Calculations on Ir5In2Sn5 [I4mm] with r²SCAN yield a r2SCAN superconducting coherence length in the clean limit of 605 nm, a r2SCAN London penetration depth λ_L in the clean limit of 89 nm, a λ⟨ω²⟩ (r2SCAN) of 93 meV² and an Allen-Dynes logarithmic average frequency ω_ln calculated with the r2SCAN functional of 12.3 meV.
With r²SCAN, we obtain for Sr3Cu4Ge4 [Immm] a r2SCAN superconducting coherence length in the clean limit of 1917 nm, a r2SCAN London penetration depth λ_L in the clean limit of 60 nm, a λ⟨ω²⟩ (r2SCAN) of 86 meV² and an Allen-Dynes logarithmic average frequency ω_ln calculated with the r2SCAN functional of 11.5 meV.
With r²SCAN, we obtain for Dy2Hg3 [I4/mmm] a r2SCAN superconducting coherence length in the clean limit of 2448 nm, a r2SCAN London penetration depth λ_L in the clean limit of 56 nm, a λ⟨ω²⟩ (r2SCAN) of 29 meV² and an Allen-Dynes logarithmic average frequency ω_ln calculated with the r2SCAN functional of 6.6 meV.
With r²SCAN, we obtain for LuPt5 [Cmmm] a r2SCAN superconducting coherence length in the clean limit of 481 nm, a r2SCAN London penetration depth λ_L in the clean limit of 52 nm, a λ⟨ω²⟩ of 73.3 meV² and an Allen-Dynes logarithmic average frequency ω_ln calculated with the r2SCAN functional of 11.1 meV.
Calculations on ZnZr6N4 [Cmcm] with r²SCAN yield a r2SCAN superconducting coherence length in the clean limit of 522 nm, a r2SCAN London penetration depth λ_L in the clean limit of 74 nm, a λ⟨ω²⟩ (r2SCAN) of 518 meV² and an ω_ln of 26.1 meV.
Calculations on YAuZn11 [C2/m] with r²SCAN yield a r2SCAN superconducting coherence length in the clean limit of 2164 nm, a r2SCAN London penetration depth λ_L in the clean limit of 42 nm, a λ⟨ω²⟩ of 80.1 meV² and an Allen-Dynes logarithmic average frequency ω_ln calculated with the r2SCAN functional of 10.3 meV.
With r²SCAN, we obtain for Sm4IrTl [F-43m] a r2SCAN superconducting coherence length in the clean limit of 192 nm, a r2SCAN London penetration depth λ_L in the clean limit of 144 nm, a λ⟨ω²⟩ (r2SCAN) of 51 meV² and an Allen-Dynes logarithmic average frequency ω_ln calculated with the r2SCAN functional of 8.0 meV.
Calculations on Pb2Pr4Cl3 [P-3m1] with r²SCAN yield a r2SCAN superconducting coherence length in the clean limit of 521 nm, a r2SCAN London penetration depth λ_L in the clean limit of 117 nm, a λ⟨ω²⟩ (r2SCAN) of 62 meV² and an Allen-Dynes logarithmic average frequency ω_ln calculated with the r2SCAN functional of 8.9 meV.
Calculations on Hf2PbC [P63/mmc] with r²SCAN yield a r2SCAN superconducting coherence length in the clean limit of 2011 nm, a r2SCAN London penetration depth λ_L in the clean limit of 44 nm, a λ⟨ω²⟩ (r2SCAN) of 320 meV² and an Allen-Dynes logarithmic average frequency ω_ln calculated with the r2SCAN functional of 15.4 meV.
With r²SCAN, we obtain for Sc3AsSe2 [C2/c] a r2SCAN superconducting coherence length in the clean limit of 5528 nm, a r2SCAN London penetration depth λ_L in the clean limit of 53 nm, a λ⟨ω²⟩ (r2SCAN) of 159 meV² and an Allen-Dynes logarithmic average frequency ω_ln calculated with the r2SCAN functional of 19.2 meV.
Calculations on PrPdAl [P-62m] with r²SCAN yield a r2SCAN superconducting coherence length in the clean limit of 411 nm, an intrinsic London penetration depth of 74 nm, a λ⟨ω²⟩ (r2SCAN) of 126 meV² and an Allen-Dynes logarithmic average frequency ω_ln calculated with the r2SCAN functional of 12.5 meV.
Calculations on Ca3Sn5 [Cmcm] with r²SCAN yield a r2SCAN superconducting coherence length in the clean limit of 578 nm, a r2SCAN London penetration depth λ_L in the clean limit of 75 nm, a λ⟨ω²⟩ of 71.5 meV² and an Allen-Dynes logarithmic average frequency ω_ln calculated with the r2SCAN functional of 9.6 meV.